First-principles data

Compound & Theory & Remark & Thermochemical threshold energy at 0 K [eV] \\
\hline
gas-phase dissociative ionization e⁻ + Hf(OMe)4(NHMe2) → Hf(OMe)3(NHMe2)⁺ + OCH3 + 2 e⁻ & r²SCAN-D4//ωB97X-D3(BJ) & not checked against measurements & 8.90 \\
the gas-phase dissociative ionization e⁻ + Sn(nBu)Cl2 → SnCl2 + nBu⁺ (rearranged) + 2 e⁻ & B2GP-PLYP-D3(BJ)//ωB97X-D3(BJ) & not checked against measurements & 7.90 \\
gas-phase dissociative electron attachment e⁻ + SeH(OtBu) → SeH⁻ + OtBu & CCSD(T)//ωB97X-D3(BJ) & not checked against measurements & 0.14 \\
gas-phase dissociative ionization e⁻ + ScH(OMe)2 → ScH(OMe) + OCH3⁺ (rearranged) + 2 e⁻ & PBE0-D3(BJ)//ωB97X-D3(BJ) & not checked against measurements & 12.20 \\